Computed values

1. clean Pt(111) surface, one impact of a neutral 6.8 eV Xe atom, incident at 45° from the normal, on a line that passes 1.31 Å from Pt at the top and 1.61 Å from Pt at the top, slab at 0 K, depths below the host's highest atom, negative above it: r2SCAN molecular dynamics (remark: one trajectory, not a mean) projectile depth at 1.3 fs -4.24 Å, projectile depth at 24 fs -3.72 Å, projectile depth at 44.4 fs -3.26 Å, projectile depth at 64.8 fs -2.80 Å, projectile depth at 85.7 fs -2.35 Å, projectile depth at 108.4 fs -1.97 Å
2. bare m-HfO2(-111) surface, one impact of a neutral 15 eV Ar atom, incident along the normal, aimed at a point 0.1 Å from the middle of the widest gap between the top atoms, on a line that passes 0.30 Å from O 2.0 Å below the top and 1.78 Å from Hf 1.5 Å below the top, slab at 0 K, depths below the host's highest atom, negative above it: r2SCAN molecular dynamics (remark: one trajectory, not a mean) projectile depth at 1.3 fs -2.59 Å, projectile depth at 8.9 fs -1.94 Å, projectile depth at 16.6 fs -1.29 Å, projectile depth at 24.4 fs -0.64 Å, projectile depth at 33 fs 0.00 Å, projectile depth at 42.1 fs 0.47 Å
3. Si(100)-(2×1), with one Cl on each dimer atom, one impact of a neutral 35 eV Ar atom, incident along the normal, on a line that passes 1.91 Å from Si 1.2 Å below the top and 0.14 Å from Si 2.5 Å below the top, slab at 0 K, depths below the host's highest atom, negative above it: r2SCAN molecular dynamics (remark: the slab is thin for this impact; one trajectory, not a mean) projectile depth at 548.7 fs 3.21 Å